Simulation summary

| formula | symmetry | case | method | calculated E_gap [eV] |
|---|---|---|---|---|
| Cs2SeI4 | I4/mmm | -3% biaxial strain parallel to (001) | PBEsol | 1.4 |
| MgZn2S3 | P3m1 | - | LDA | 2.3 |
| MgZrIrGa | F-43m | - | DD-RSH-CAM | 1.2 |
| CaSnF6 | Fm-3m | pressure: 4 GPa | r2SCANh | 8.1 |